Simulation summary

Formula; System; Method; Distance between Pb and its nearest neighbor F in the -3 charge state [Å]; Pb off-site displacement, q = -3 [Å]; Distance between Pb and its nearest neighbor F in the -4 charge state [Å]; Pb off-site displacement, q = -4 [Å]
fluorite calcium difluoride; Pb dopant on a Ca site; hybrid DFT (HSE06); 2.49; 0.73; 3.04; 0.78